Computed values

At the HSE06 level, the complex formed by a carbon interstitial defect and a carbon substitutional (Cᵢ–C_Si) in elemental silicon (Si) (charge 0, spin 1, about D2d symmetry, nucleus: Si with 1 C at 1.90 Å and 3 Si at 2.35 to 2.43 Å, 1.9 Å from the atom with the most spin, mean of 4 alike) (remark: the isotropic part lacks core polarization) shows an eigenvalue of A(²⁹Si) closest to zero of -35.7 MHz, an intermediate-magnitude principal value of the ²⁹Si hyperfine tensor of -37.5 MHz and a largest-magnitude principal value of the ²⁹Si hyperfine tensor of -46.0 MHz.